First-principles data

potassium sodium niobate (KNaNb2O6) [R3, #146]
functional: r2SCAN+rVV10
wavenumber of the lowest optical phonon at the Γ point: 70 1/cm
highest optical phonon frequency for q → 0 including the nonanalytic term: 927 1/cm

LiSrN [P4_2/mmc, #131]
functional: r2SCAN+rVV10
wavenumber of the lowest optical phonon at the Γ point: 120 1/cm
highest optical phonon frequency for q → 0 including the nonanalytic term: 656 1/cm
average frequency of the IR-active modes: 286 1/cm

barium squarate (BaC4O4) [C2/m, #12]
functional: r2SCAN+rVV10
wavenumber of the lowest optical phonon at the Γ point: 113 1/cm
highest optical phonon frequency for q → 0 including the nonanalytic term: 1818 1/cm

NaGeI3 [Cmc2_1, #36]
functional: r2SCAN+rVV10
wavenumber of the lowest optical phonon at the Γ point: -18 1/cm
highest optical phonon frequency for q → 0 including the nonanalytic term: 175 1/cm

Y6Th9P16 [R-3m]
functional: r2SCAN meta-GGA
wavenumber of the lowest optical phonon at the Γ point: 66 1/cm
maximum zone-center phonon frequency without the nonanalytic correction: 319 1/cm

AlPO4 [Cc]
functional: r2SCAN+rVV10
wavenumber of the lowest optical phonon at the Γ point: 26 1/cm
highest optical phonon frequency for q → 0 including the nonanalytic term: 1244 1/cm

chromium trioxide (CrO3) [Cmcm, #63]
functional: r2SCAN+rVV10
wavenumber of the lowest optical phonon at the Γ point: 54 1/cm
highest optical phonon frequency for q → 0 including the nonanalytic term: 1105 1/cm
average frequency of the IR-active modes: 231 1/cm

sodium trifluoroberyllate (NaBeF3) [C222_1, #20]
functional: r2SCAN+rVV10
wavenumber of the lowest optical phonon at the Γ point: 84 1/cm
highest optical phonon frequency for q → 0 including the nonanalytic term: 1063 1/cm

MgGaCl3 [R3c, #161]
functional: r2SCAN+rVV10
wavenumber of the lowest optical phonon at the Γ point: 10 1/cm
highest optical phonon frequency for q → 0 including the nonanalytic term: 343 1/cm
average frequency of the IR-active modes: 10 1/cm

chalcopyrite lithium aluminum telluride
functional: r2SCAN+rVV10
wavenumber of the lowest optical phonon at the Γ point: 53 1/cm
highest optical phonon frequency for q → 0 including the nonanalytic term: 358 1/cm
average frequency of the IR-active modes: 236 1/cm

Tc2FeP4 [C2/m]
functional: DFT (PBEsol)
wavenumber of the lowest optical phonon at the Γ point: 196 1/cm
maximum zone-center phonon frequency without the nonanalytic correction: 430 1/cm
root mean square phonon frequency ω_rms: 289 1/cm

MgPdSn [F-43m, #216]
functional: r2SCAN meta-GGA
wavenumber of the lowest optical phonon at the Γ point: 152 1/cm
maximum zone-center phonon frequency without the nonanalytic correction: 226 1/cm

Li2BiCuCl6 [R3]
functional: r2SCAN+rVV10
wavenumber of the lowest optical phonon at the Γ point: 60 1/cm
highest optical phonon frequency for q → 0 including the nonanalytic term: 327 1/cm

CaZnPCl [P6_3mc, #186]
functional: r2SCAN+rVV10
wavenumber of the lowest optical phonon at the Γ point: 41 1/cm
highest optical phonon frequency for q → 0 including the nonanalytic term: 372 1/cm
average frequency of the IR-active modes: 199 1/cm

wurtzite ZnO [P63mc]
functional: r2SCAN+rVV10
wavenumber of the lowest optical phonon at the Γ point: 90 1/cm
highest optical phonon frequency for q → 0 including the nonanalytic term: 573 1/cm
average frequency of the IR-active modes: 397 1/cm

K2SnS3 [Cmc21]
functional: r2SCAN+rVV10
wavenumber of the lowest optical phonon at the Γ point: 50 1/cm
highest optical phonon frequency for q → 0 including the nonanalytic term: 395 1/cm